Calculated properties

Within HSE06-D3(BJ)//r2SCAN+rVV10, the reaction Zr(HCOO)* + F* + HCOOH(g) → Zr(HCOO)2* + HF(g) at the added Zr atom (originally bonded to 6 F) on β-ZrF4(100) carrying one extra ZrF4 formula unit (surface area of 1.54 nm² per cell) (remark: not checked against measurements) is found to have a ΔE_uptake of the ligand of -0.41 eV.
A Zr monovacancy in zirconium(IV) silicate [I4_1/amd] (charge -1, spin 1/2, about C1 symmetry, nucleus: O with 1 Si at 1.70 Å and 1 Zr at 2.38 Å, with the most spin) was studied in PBEsol on HSE06 geometries (remark: this charge is never the stable one; the state is in doubt), where its a_iso(¹⁷O) equals -17.9 MHz, its ¹⁷O anisotropic hfi parameter (A∥ − a)/2 equals -90.9 MHz, its e²qQ/h for ¹⁷O equals -9.38 MHz and its spin density integrated over the atom's Voronoi cell equals 0.624 electrons.
A C atom (in C6H16NSi; bonded to 3 H and C; one of 4 alike) of reacted SiH3(NiPr2) (split into C6H16NSi (on Hf and O) and H (on Hf)) on bare m-HfO2(001) surface (surface concentration Γ = 0.95 nm⁻²) was studied in HSE06 ΔSCF on r2SCAN+rVV10 geometries (remark: its lab check passed, but had no case like this; the surface is metastable, as it has a lower form; other products may be lower), where its C 1s core-level binding energy (CLBE, from the surface's pre-adsorption vacuum level, aligned to one measured peak) equals 290.29 eV.
Within CCSD(T)//ωB97X-D3(BJ), the gas-phase dissociative ionization e⁻ + SiCl2(py) → SiCl2⁺ + pyridine + 2 e⁻ (py: pyridine) (remark: not checked against measurements) is found to have a thermochemical threshold at 0 K of 10.67 eV.
Within HSE06 (partly with r2SCAN force constants) + T-matrix and Boltzmann transport, Cr at the Ga position in alpha-gallium sesquioxide [R-3c] (charge state 0, 3 unpaired spins, defect concentration 1e20 cm⁻³, isotropic average) (remark: the same calculation in r2SCAN missed its lab check; leaves out scattering by the defect's spin or reorientation) is found to have a loss of lattice thermal conductivity (LTC) at 300 K of 1.9 % and a thermal resistivity increment ΔW (300 K) of 1.3 m K/kW.
Within r2SCAN, an O atom (bonded to 3 In and 1 Zn; 3.18 Å from the defect) at an O vacancy (charge 0; the missing O was bonded to 2 In and 2 Zn; nearest metals Zn at 1.4 Å, Zn at 1.5 Å, In at 2.4 Å, In at 2.6 Å and Zn at 3.6 Å) in amorphous In-Ga-Zn oxide (In:Ga:Zn = 3:1:1) (remark: such values missed their lab check; a learned potential made the glass) is found to have a ¹⁷O quadrupolar coupling constant C_Q of -2.29 MHz and a quadrupolar asymmetry parameter ηQ of 0.58.
A Mo atom (bonded to 2 O and 2 Cl, and to F of the surface) of intact adsorbed MoO2Cl2 on AlN(0001) with 75% F coverage relative to the top-layer Al sites (surface concentration Γ = 1.00 nm⁻²) was studied in r2SCAN ΔSCF on r2SCAN+rVV10 geometries (remark: not checked against measurements; the slab has an unscreened polarization field; a bond of the surface opens; less sure, as electrons probably drifted into a level that the hole pulls down; less sure for a transition metal in a compound), where its Mo 3d5/2 XPS chemical shift vs. Mo bonded to 2 O and 2 Cl in MoO2Cl2 vapor equals 0.25 eV and its screening part of the molybdenum 3d5/2 core-level shift measured from Mo with 2 O and 2 Cl bonded neighbours in MoO2Cl2 vapour equals -1.97 eV.
Pt at the In position in c-diindium trioxide (In site of S6 symmetry, charge state +2, 1 unpaired electrons, carrier scattering excluded, 1×10^20 cm^-3 defects) was studied in r2SCAN + T-matrix and Boltzmann transport (remark: this method missed its lab check on dopants that give free carriers; the defect's scattering is probably a little low; leaves out scattering by the defect's spin or reorientation; sensitive to a small gap between the defect's levels), where its 200 K lattice thermal conductivity equals 20.1 W/m·K, its 400 K lattice thermal conductivity equals 9.08 W/m·K and its 600 K lattice thermal conductivity equals 6.11 W/m·K.
the surface reaction N2O* → N2* + O* on the (111) face of iridium at an initial methylcyclopentadienyl (MeCp) coverage of 1.9 nm⁻² (in-plane cell area 1.61 nm²) was studied in RPBE//rev-vdW-DF2 (remark: the reactant is unbound in this method, so this means little), where its activation energy (Ea) relative to the adsorbed reactant state equals 0.05 eV.
Within HSE06, a defect pair of In at a substitutional site and In at a substitutional site in diamond cubic elemental silicon (M_tot = 0 μ_B at q = 0, M_tot = 1 μ_B at q = -1) (remark: such energies were too low in their lab check) is found to have a photon energy of vertical emission on electron capture at charge 0, if radiative of 0.14 eV, an E_opt (vertical), electron photoionization to the conduction band from charge -1 of 0.51 eV, a photon energy of vertical emission on hole capture at charge -1, if radiative of 0.63 eV and an E_opt (vertical), hole photoionization to the valence band from charge 0 of 1.00 eV.
Within ωB97M-V//ωB97X-D3(BJ), the gas-phase reaction Al(CH3CH(CH3)O)(CH3)2 + SiH3OH → Al(OSiH3)(CH3)2 + CH3CH(CH3)OH (second reactant: a molecular model of a lone silanol, in its smallest model; surface modeled: silica) (remark: not checked against measurements) is found to have a reaction Gibbs free energy (T = 300 °C, p = 1 bar) of -28.7 kJ mol⁻¹ and a reaction Gibbs free energy (T = 400 °C, p = 1 bar) of -29.3 kJ mol⁻¹.
Within rev-vdW-DF2, an ordered monolayer of the phosphonic acid C4H11O3P (R-PO(OH)2 → RPO3H* + H*, R = butyl, H* on a surface anion) on bare tetragonal SrTiO3(001), SrO-ended (2.2 molecules per nm², 2 per cell) (remark: not checked against measurements; protons moved, so the layer isn't quite the equation's product; includes a rearrangement of the surface) is found to have a reaction energy per molecule relative to the uncoated surface and gas-phase molecules (negative = favorable) of -3.66 eV and an area-normalized reaction energy with respect to the uncoated substrate and the vapor (negative values favorable) of -8.1 eV/nm².
Re on Zn's site in zinc-blende ZnSe [F-43m] was studied in G₀W₀@r2SCAN + r2SCAN relaxation energies (remark: spin-orbit coupling matters here, and is left out; less sure for a partly filled d or f shell; the host's gap may be too narrow; not converged with the cell's size; not checked against measurements), where its double donor level (2+/+) above Ev equals 0.80 eV.
The reaction N-H* + InCl3 → N-InCl2* + HCl (first ligand exchange) on β-Si3N4(0001) with 6.0 NH2 and 6.0 NH per nm² (1.50 nm² cell) was studied in HSE06-D3(BJ)//r2SCAN+rVV10 (remark: r2SCAN+rVV10 missed its lab check on barriers), where its activation energy from the adsorbed state equals 0.82 eV, its TS energy relative to isolated reactants equals -1.37 eV, its barrier for the reverse step from an intermediate equals 0.35 eV and its effective barrier with desorption included (largest climb from any state to a later one along the reaction path) equals 1.88 eV.
Within harmonic transition-state theory on r2SCAN+rVV10//rev-vdW-DF2, cyclo[C(CH3)CH2CH2CH2CH]* → cyclo[C(CH3)CH2CH2CHCH]* + H* on Hf/N-terminated HfN(100) (remark: the same calculation in rev-vdW-DF2 missed its lab check on barriers) is found to have a log10 kf(200 °C) in s⁻¹ of 4.5, a log10 kf(300 °C) in s⁻¹ of 6.0, a log10 kf(400 °C) in s⁻¹ of 7.1, a log10 kb (s⁻¹ per site, unit coverages) at 300 °C of 2.6 and a common logarithm of the reaction probability per molecule striking the surface from the gas at 300 °C of 0.0.
Within ωB97M-V//ωB97X-D3(BJ), gaseous YEt(OH) (name: ethyl(hydroxo)yttrium) (remark: not checked against measurements) is found to have an EA_adiab of 0.85 eV.